1. tetragonal Ba3LaAg4 [P4/mmm, tetragonal]: DFT-HSE06 (remark: doubtful: it includes the strain energy of another functional's geometry) heat of formation -0.22 eV/atom